[rev-vdW-DF2] hydroxylated (101) face of α-cristobalite SiO₂ with 4.9 OH nm⁻² present as single silanols, band of the twist of CH2 bonded to C and Zn (mixed with the rock of CH3 bonded to C; one mode per cell) at the reacting site after the step Hf-O-H* + ZnEt2 → Hf-O-ZnEt* + C2H6 (earlier: HfCl4 binds at O-H and loses Cl as HCl, then H2O replaces the grafted group's Cl with OH, releasing HCl (three times)), cell area 1.6 nm² (remark: not checked against measurements; the product may have lower forms): IR band intensity per simulation cell (electric field along the surface normal) = 1.5 km/mol
[transition-state theory with Eckart tunneling on PW6B95-D3(BJ)//ωB97X-D3(BJ)] the gas-phase ligand exchange SiH2F2 + BH3 → SiH3F + BH2F (remark: not checked against measurements): log10 k_HPL at 100 °C (k in cm³/molecule/s) = -18.7, log10 k_HPL at 200 °C (k in cm³/molecule/s) = -17.5, log10 k_HPL at 300 °C (k in cm³/molecule/s) = -16.7, log10 k_HPL at 400 °C (k in cm³/molecule/s) = -16.2
[r²SCAN] amorphous In-Ga-O with In:Ga = 1:5, 12 non-hydroxyl O atoms (those within 4 Å of the defect) at interstitial H (charge -1; as a hydroxyl; nearest metals Ga at 2.6 Å, In at 2.7 Å, Ga at 2.8 Å, Ga at 3.1 Å and Ga at 3.2 Å) (remark: not checked against measurements; a learned potential made the glass; metals trap two of the electrons, and in HSE06 such forms are almost never as stable as charge +1; includes a lasting rearrangement of the glass; without the cell's charged background, about 0.2 eV higher per unit of positive charge): mean O 1s ΔBE (initial state, same atoms, defective minus defect-free) = -0.04 eV
[HSE06 on r2SCAN geometries] C (carbon) in Fd3̄m, C-site Sn impurity at the 90-degree Shockley partial dislocation, Burgers vector 1/6⟨112⟩, line along ⟨110⟩, glide plane (111), core structure: glide set, with the double-period reconstruction, one defect per 10.1 Å of line (remark: not checked against measurements): most stable charge state at the dislocation core with the Fermi level at mid-gap = 0.00 e, equilibrium charge state q in the bulk for EF = E_VBM + Eg/2 = 0.00 e, ε(+1/0) − E_VBM,bulk at the core = 0.30 eV, ε(0/-1) − E_VBM,bulk at the core = 3.30 eV
[r2SCAN+rVV10] fluorinated monoclinic HfO2(-111), with 18.3 F per nm², reaction Hf* + 4 F* + 3 HNMe2(g) → Hf vacancy + HfF(NMe2)3(g) + 3 HF(g) at a top Hf atom (originally bonded to 6 F; already out on the surface, 6.3 Å from its lattice site), in a rebuilt form of the surface, 1.31 nm² cell (remark: this method missed its lab check on which materials etch; the last uptake includes an O atom's return to its site; the surface has many rebuilt forms, and lower ones may exist; the surface is metastable, as it has a lower form): net reaction energy per atom removed = 6.04 eV
[r²SCAN] amorphous Ga-Zn-O with Ga:Zn = 2:1, O atom (bonded to 3 Ga; 3.38 Å from the defect) at interstitial H (charge +1; as a hydroxyl; nearest metals Zn at 2.3 Å, Ga at 2.4 Å, Zn at 2.8 Å, Ga at 3.0 Å and Ga at 3.1 Å) (remark: not checked against measurements; a learned potential made the glass; without the cell's charged background, about 0.2 eV higher per unit of positive charge; with the core hole its sign may differ): initial-state O 1s core-level binding energy shift relative to the O average in the defect-free film = 0.70 eV, change in the atom's initial-state O 1s binding energy on introducing the defect = 0.13 eV
[r²SCAN] Si dangling bond (backed by two C and one N) with B substituted for the Si, near the interface of nitrided SiO₂ on 4H-SiC(112̄0), 0.7 Å on the 4H-SiC side of interface 2 (remark: one site in one model; shallow levels aren't counted): stable net charge throughout the forbidden gap of the 4H polytype of SiC = 0.00 e
[r2SCAN+rVV10] HCl-loaded (1.0 per nm²) GaN(101̄0) with one OH bound to each top Ga and one H bound to each top N, 0.99 nm² surface cell (remark: a rebuilt layer, which a real surface needn't reach): E_VBM − E_vac for the upper half of the slab = -6.36 eV, conduction band edge of the slab's upper half on the absolute (vacuum) scale = -3.68 eV
[binary-encounter-Bethe (BEB) theory on G0W0 levels//ωB97X-D3(BJ)] gaseous Ir(acac)(cod), name: (acetylacetonato)(1,5-cyclooctadiene)iridium (remark: not checked against measurements): total cross section for ionization by electron impact at 50 eV = 45.0 Å², total cross section for ionization by electron impact at 70 eV = 47.2 Å², total cross section for ionization by electron impact at 100 eV = 45.7 Å², total cross section for ionization by electron impact at 200 eV = 36.2 Å², total cross section for ionization by electron impact at 500 eV = 21.3 Å², total cross section for ionization by electron impact at 1000 eV = 12.9 Å²
[ωB97M-V//ωB97X-D3(BJ)] protonolysis channel of the gas-phase TaBr₅ + HN(CH₃)₂ reaction leading to Ta(N(CH₃)₂)Br₄ + HBr (remark: this method missed its lab check on transition metals' reaction enthalpies): ΔHr(T = 298 K) = -6.7 kJ mol⁻¹, reaction Gibbs energy ΔrG at 100 °C and 1 bar = -4.1 kJ mol⁻¹, reaction Gibbs energy ΔrG at 200 °C and 1 bar = -3.3 kJ mol⁻¹, reaction Gibbs energy ΔrG at 300 °C and 1 bar = -2.7 kJ mol⁻¹, reaction Gibbs energy ΔrG at 400 °C and 1 bar = -2.2 kJ mol⁻¹
[harmonic transition-state theory on r2SCAN+rVV10//rev-vdW-DF2] SiH₂I₂* → SiH₂I* + I* on Mo(110) (remark: the same calculation in rev-vdW-DF2 missed its lab check on barriers; it probably has a faster way to split; no saddle, as the path falls straight to the products; a reactant or product has no intact minimum; further bonds break past the saddle): log₁₀(k_−1/s⁻¹), reverse step, per site with θ = 1 for each reacting adsorbate, T = 300 °C = -20.8
[LAK on r2SCAN geometries] amorphous In-Ga oxide (In:Ga = 1:2), O atom (bonded to 2 In and 2 Ga; 3.29 Å from the defect) at an O vacancy holding one H (charge -1; as H on metal; the missing O was bonded to 2 In and 1 Ga; nearest metals In at 1.6 Å, Ga at 1.8 Å, In at 2.5 Å, Ga at 3.1 Å and Ga at 3.3 Å) (remark: such values missed their lab check; a learned potential made the glass; metals trap two of the electrons, and in HSE06 such forms are almost never as stable as charge +1): C_Q(¹⁷O) = 1.43 MHz
[HISS] O vacancy close to the o-Hf₀.₅Zr₀.₅O₂(100)/a-SiO₂ heterointerface, 1.8 Å into the orthorhombic Hf0.5Zr0.5O2 from interface 1, total charge +2, reaction: H in the O vacancy + H on a nearby anion → the vacancy + H2 (remark: one path at one site in one model; the vacancy has moved by the end; may include a change elsewhere in the stack; the reactants have a lower arrangement; not checked against measurements): ΔE = E_final − E_initial = -3.10 eV
[r2SCAN on HSE06 geometries] monoclinic zirconia in P2₁/c, zirconium-site nickel, charge 0, spin 1, about C1 symmetry, nucleus: Ni with 6 O at 1.86 to 2.18 Å, part of the defect and with the most spin (remark: not checked against measurements; a lower, rearranged state exists): nuclear quadrupole coupling constant e²qQ/h of ⁶¹Ni = -25.1 MHz
[PBEsol on r2SCAN geometries] ZrN (zirconium nitride) in Fm3̄m, cadmium diffusing by the vacancy mechanism, Zr-substitutional, in a pair with V_Zr, rich limits at Δμi = 0 or zero vacancy formation energy, whichever is reached first, without other compounds (remark: the same calculation in r2SCAN missed its lab check; diffusion in real samples may be far faster): diffusion activation energy at the equilibrium vacancy concentration under Zr-rich conditions = 7.01 eV, diffusion activation energy at the equilibrium vacancy concentration under N-rich conditions = 4.04 eV
[r2SCAN+rVV10//rev-vdW-DF2] RuCl2(CO)3 adsorbed on Ru(0001) precovered with 11.8 Si per nm², 1.02 nm² cell (remark: the same calculation in rev-vdW-DF2 missed its lab check on clean surfaces; the surface itself rearranges; an adsorbed state may be short-lived; it may split as it lands; the layer has a lower arrangement that the search missed): ΔE_ads (negative for stable adsorption) = -4.06 eV, change in adsorption energy relative to the clean surface (positive = weaker binding) = 1.31 eV
[r²SCAN] amorphous In-Ga-Zn oxide (In:Ga:Zn = 10:1:1), O atom (bonded to 2 In and 1 Ga; 3.94 Å from the defect) at an O vacancy (charge +2; the missing O was bonded to 4 In; nearest metals In at 2.2 Å, In at 2.4 Å, In at 2.7 Å, In at 2.8 Å and In at 3.5 Å) (remark: not checked against measurements; a learned potential made the glass; without the cell's charged background, about 0.2 eV higher per unit of positive charge; with the core hole its sign may differ): initial-state O 1s core-level binding energy shift relative to the O average in the defect-free film = 0.03 eV, change in the atom's initial-state O 1s binding energy on introducing the defect = -0.02 eV
[r2SCAN ΔSCF on r2SCAN+rVV10 geometries] bare monoclinic HfO2(001), O atom (bonded to C and Si, and to 2 Hf of the surface) of intact adsorbed Si(OEt)4, coverage 0.95 per nm² (remark: not checked against measurements; the surface is metastable, as it has a lower form; partly dissociated, with a bond stretched by over 18%; at best metastable, as a reacted form is lower): binding-energy shift ΔEb of the O 1s photoelectron line from that of O bound to C and Si in gaseous tetraethyl orthosilicate (TEOS) = 0.06 eV, initial-state part of the O 1s shift (relative to O bonded to C and Si in gaseous Si(OEt)4) = 1.92 eV, final-state (screening) part of the O 1s shift (relative to O bonded to C and Si in gaseous Si(OEt)4) = -1.86 eV
[r2SCAN+rVV10 with HSE06 band edges] GaAlSb₂ in P4̄m2, gallium-site rhodium, ordered phase of the alloy (remark: spin-orbit coupling matters here, and is left out; less sure for a partly filled d or f shell; a lower state may be missing): (1+/0) donor level above the valence band = 0.37 eV, (1+/0) donor level below the conduction band = 0.72 eV, (0/1-) acceptor level above the valence band = 0.71 eV, (0/1-) acceptor level below the conduction band = 0.38 eV
[r²SCAN] amorphous In-Zn-O with In:Zn = 1:2, In atom (bonded to 6 O; 2.87 Å from the defect) at interstitial H (charge -1; as H on metal; nearest metals In at 1.8 Å, Zn at 1.9 Å, Zn at 2.1 Å, In at 2.9 Å and In at 2.9 Å) (remark: not checked against measurements; a learned potential made the glass; usually not the lowest form at this charge; without the cell's charged background, about 0.2 eV higher per unit of positive charge; with the core hole its sign may differ): initial-state In 1s core-level binding energy shift relative to the In average in the defect-free film = 0.12 eV, change in the atom's initial-state In 1s binding energy on introducing the defect = 0.10 eV
[r²SCAN] Ir (iridium) in Fm3̄m, antimony diffusing by the vacancy mechanism, substitutional on the Ir site, paired with V_Ir: Bader charge on Sb at the saddle point = 0.98 e, μ(Sb) at the transition state = 0 μ_B, relaxation volume at the saddle point = 3.1 Å^3, shortest Sb–Ir separation in the transition-state geometry = 2.66 Å
[ωB97M-V//ωB97X-D3(BJ)] gaseous CrCp(NH2), name: amido(cyclopentadienyl)chromium: Cr 3d weight in the excess-electron MO of the relaxed anion = 66 %, C 2p weight in the excess-electron MO of the relaxed anion = 13 %, N 2p weight in the excess-electron MO of the relaxed anion = 9 %, Cr 4s weight in the excess-electron MO of the relaxed anion = 8 %, √⟨r²⟩ of the excess-electron orbital at the anion's equilibrium structure = 1.6 Å
[HSE06 on r2SCAN geometries] GaAs (gallium arsenide) in F4̄3m, Ti_Ga at the Ga core of the 90° Shockley partial dislocation, Burgers vector 1/6⟨112⟩, line along ⟨110⟩, glide plane (111), core structure: glide set, with the double-period reconstruction, one defect per 16.0 Å of line (remark: the same calculation in r2SCAN missed its lab check in Si): binding energy to the dislocation in charge state 0 (positive = attractive) = 0.48 eV, binding energy to the dislocation in charge state +1 (positive = attractive) = 0.63 eV
[r2SCAN+rVV10] vitreous GeSe, reaction Ge-Se + NH3 → Ge-NH2 + H-Se of one molecule with one Ge-Se bond, state: before adding the molecule, site: one bond picked for low ETS, r = 2.5 Å, attacked Ge coordination: 2 Se, leaving Se coordination: 2 Ge at 93° to the bond (remark: a learned potential made the glass): Bader effective charge of the Ge being attacked = 0.72 e, net Bader charge on the departing Se = -0.61 e
[ωB97M-V/C-PCM//B3LYP-D4] the aqueous cleavage of the Si-C bond of SiF3-CH2CH2SiH3 (a cluster model of SiC or SiCO) by OH⁻, 3 further explicit waters, etchant at 1 mol/L, an alternative to the lowest path found, associative path (remark: this method missed its lab check; rough, as a constrained structure stands in for a saddle): activation free energy at 25 °C (largest rise from the reactants or any earlier minimum) = 144.4 kJ mol⁻¹
[HSE06] AlN (aluminum nitride), aluminum-site cadmium, charge 0, spin 1/2, about C3v symmetry, nucleus: Al with 4 N at 1.89 to 1.92 Å, 7.14 Å from the atom with the most spin: e²qQ/h of ²⁷Al = 2.27 MHz, η_EFG = 0.00, site spin magnetisation (Voronoi-cell integration) = 0.002 electrons, l = 1 component of the spin population in the atom's PAW sphere = 0.001 electrons
[ωB97M-V/C-PCM//B3LYP-D4] Si-Si bond of SiH-Si at a corner of an H-terminated ten-atom silicon cluster (a (111) surface model), oxidized by H₂O₂ in the presence of HF in water, 3 extra explicit H2O, preassociated etchant at 1 mol/L, concerted oxidation (remark: this method missed its lab check): reactant-complex free energy at 25 °C, referenced to the free reactants = 30.0 kJ mol⁻¹, Gibbs free energy of activation from the separated reactants, 2 × Si–O formed, Si–Si and O–O broken, 4 H transferred, T = 25 °C = 146.5 kJ mol⁻¹, G(product complex) − G(separated reactants) at 25 °C = -444.9 kJ mol⁻¹
[GGA-PBEsol] c-indium oxide, indium-site scandium, In site with C2 symmetry, charge state +2: interatomic separation r(Sc-O) for the 2 O atoms closest to Sc = 2.08 Å, force constant k of the Sc–O stretch (2 nearest O atoms) = 5.7 eV/Å², interatomic distance r(Sc–O) to the 3rd through 4th closest O atoms = 2.09 Å, k_stretch(Sc–O) for the 3rd–4th nearest O = 6.2 eV/Å², Sc–O distance (5th to 6th nearest O atoms) = 2.10 Å, Sc–O stretching force constant for the 5th to 6th nearest O atoms = 3.9 eV/Å²
[rev-vdW-DF2 + harmonic transition-state theory] indiffusion of atomic hydrogen at the cobalt/silicon-terminated CoSi₂(110) surface, at 9.9 H nm⁻² (8 in the cell), for the most weakly bound adatom with the others left on the surface: lowest-energy surface site → lowest-energy site down to 2.15 Å, tunneling ignored (remark: not checked against measurements; metastable, as a structure with another adatom moved lies lower; rough, as the saddle is mainly a motion of other atoms; the saddle leads to a state with another adatom moved): rate constant at 200 °C expressed as log₁₀(k/s⁻¹) = -0.1, rate constant at 300 °C expressed as log₁₀(k/s⁻¹) = 2.2, rate constant at 400 °C expressed as log₁₀(k/s⁻¹) = 3.9
[HSE06] CdTe (cadmium telluride), cadmium-site molybdenum, M_tot = 2 μ_B at q = +2, M_tot = 3 μ_B at q = +1 (remark: such energies were too low in their lab check): vertical luminescence energy for conduction-band electron capture, initial defect charge +2 = 0.72 eV, Franck-Condon photoionization energy for electron release from charge +1 = 1.45 eV, vertical optical emission energy, defect to valence band, charge +1 before capture = 0.07 eV, vertical optical ionization energy, hole to the valence band, initial charge state +2 = 0.79 eV
[HSE06 on r2SCAN+rVV10 geometries] polar orthorhombic Hf₀.₅Zr₀.₅O₂ (space group 29) with cation-site Er at 6.25% and compensating O vacancies on 1.56% of the O sublattice, on a (111) polar-phase template at -2% epitaxial strain, in its own energetically favored orientation, one Hf₁₅Zr₁₅Er₂O₆₃ quasirandom configuration (remark: not checked against measurements; 4f levels left out): ΔE_HOMO relative to the polar Pca2_1 film, aligned at the anions = 0.00 eV, conduction band edge relative to that of the polar Pca21 film, with levels aligned at the anions = 0.00 eV
[RPBE-D3//r2SCAN+rVV10] InMe3 adsorbed on β-Si3N4(0001) with 6.0 Cl and 6.0 NH per nm², coverage 0.67 per nm², reacted: split into InC2H6Cl (with Cl from the surface, unbound) and CH3 (on Si), 1 In-C bond opened (remark: not checked against measurements; other products may be lower): ΔE_ads, reactive, from the gas phase (exothermic < 0) = -1.20 eV